Calculated properties

When interstitial As (As_i) in diamond (carbon) (charge +2, 1 unpaired electron) is calculated with PBEsol (remark: from a small supercell, whose images affect the defect strongly), the distance between As and its nearest C neighbour is 1.76 Å, the k_stretch(As–C) for the nearest C is 30.4 eV/Å², the As–C distance to the 2nd nearest C atom is 1.76 Å, the As–C stretching force constant for the 2nd nearest C atom is 28.8 eV/Å², the 3rd shortest As–C interatomic distance is 1.77 Å and the As–C stretching force constant for the 3rd nearest C atom is 24.8 eV/Å².